First-principles data

Compound	Symmetry	Case	Theory	Calculated band gap [eV]
ThSbTe	P4/nmm, No. 129	(001) plane strained biaxially by +0.5%	DFT (r2SCAN)	0.00
TaVGe4	Pmc21, No. 26	[001] axis strained uniaxially by -1%	rSCAN	0.00